an isolated slab with 8 metal-atom layers built from bulk ferroelectric Pca21 HfO$_2$ in the (011) orientation (c as the polar axis, biaxial strain of +3%, OH⁻/H⁺ adsorbed on the positive/negative polar surfaces, 1 each per 39 Å²) was studied in r2SCAN on r2SCAN+rVV10 geometries (remark: not checked against measurements; rough, as the bare film leaves this phase), where its adsorption energy ΔE$_{ads}$ of H$_2$O on the bare slab, normalized per pair of surface charges added (negative if stabilizing) equals -1.187 eV. a vacuum-separated ZrO$_2$ (100) slab containing 8 cation planes and constructed from the tetragonal structure (space group P42/nmc) (3 O replaced with 3 NH per face per 37 Å² surface unit cell, indices based on a 3.6 × 3.6 × 5.2 Å unit cell) was studied in r2SCAN on r2SCAN+rVV10 geometries (remark: not checked against measurements; it may have no barrier to the lower form; rough, as the bare film leaves this phase; only metastable), where its surface functionalization energy per O replaced by NH (from the bare film, reactant NH$_3$, byproduct H$_2$O, negative if downhill) equals 1.171 eV. an isolated slab with 2 metal-atom layers built from bulk ferroelectric Pca21 Hf$_{0.5}$Zr$_{0.5}$O$_2$ in the (111) orientation (polar c axis, layer-by-layer Hf/Zr ordering, 4 adsorbed H$_2$O per face per 45 Å² surface unit cell) was studied in r2SCAN+rVV10 (remark: this method missed its lab check; includes the effect of the field from its faces' net charge), where its adsorption energy per H$_2$O relative to the bare film (negative if favorable) equals -1.276 eV.